| Compound | Space group | System | Functional | Remark | Em in the (001) plane (w/o ZPE) [eV] | Diffusion barrier in the (001) plane with r2SCAN zero-point correction [eV] |
|---|---|---|---|---|---|---|
| WSi2 (tungsten disilicide) | I4/mmm | migration of the He interstitial | r2SCAN+rVV10 on rescaled r2SCAN geometries | not checked against measurements | 0.58 | 0.52 |
| Ta2N (ditantalum nitride) | P-31m | migration of the Ar interstitial | PBEsol on rescaled r2SCAN geometries | not checked against measurements; the lowest interstitial has a host atom off its site, which may take a high barrier to reach; in the undisturbed crystal it would dissolve less, bind to vacancies more strongly and perhaps move faster; the small cell strains the saddle, raising its energy | 0.67 | 0.66 |
| ZrB2 (zirconium diboride) | P6/mmm | migration of the C interstitial, path involves B kick-out, forming C_B | r2SCAN+rVV10 on rescaled r2SCAN geometries | not checked against measurements | 1.29 | 1.24 |
| Nb2N (diniobium nitride) | P-31m | migration of the C interstitial, resting state: C_N + kicked-out N | r2SCAN+rVV10 on rescaled r2SCAN geometries | not checked against measurements; the lowest interstitial has a host atom off its site, which may take a high barrier to reach; in the undisturbed crystal it would dissolve less, bind to vacancies more strongly and perhaps move faster; reaching this path from the most stable site may cost more | 3.11 | 3.08 |